{"formula": "AlYCO", "sg": "P6_3mc", "xc": "rev-vdW-DF2", "V/N [Å³/atom]": 13.4}
{"formula": "FeHoB", "sg": "P4/nmm", "xc": "r²SCAN+rVV10", "V/N [Å³/atom]": 15.3}